Simulation summary

1. initially clean TiN(100) with 11.2 H atoms added per nm², recoil ejection of TiH from the surface, 8.857 eV recoil of TiH as a whole along the outward surface normal, with 4 Ti-N and 1 Ti-H bonds to the surface and Ti 2.67 Å below the highest atom, 0.71 nm² cell, 0 K, single trajectory: r2SCAN molecular dynamics TiH displacement along the outward normal at t = 8.8 fs 0.510 Å, TiH displacement along the outward normal at t = 19.24 fs 1.06 Å, TiH displacement along the outward normal at t = 29.63 fs 1.53 Å, TiH displacement along the outward normal at t = 43.13 fs 2.03 Å, TiH displacement along the outward normal at t = 59.63 fs 2.51 Å, TiH displacement along the outward normal at t = 80.63 fs 3.01 Å